| compound | case | theory | remark | diffusivity of surface scattering, 1 - p (0 if perfectly specular) | ⟨Δρ·d⟩ per surface, average over current directions, thick film [μΩ cm nm] | dρ/d(1/t) per surface in the thick-film limit, J ∥ [100] [μΩ cm nm] | dρ/d(1/t) per surface in the thick-film limit, J ∥ [001] [μΩ cm nm] | 1 - p, unrelaxed (0 for a specular surface) | Δρ·d per surface, thick-film limit, p = 0 [μΩ cm nm] |
|---|---|---|---|---|---|---|---|---|---|
| clean RhSi(010) surface (MnP-type structure) | primitive surface cell | LAK + Boltzmann transport | the same calculation in r2SCAN missed its lab check on pure metals | 0.702 | 142.43 | 233.71 | 50.93 | 0.782 | 202.76 |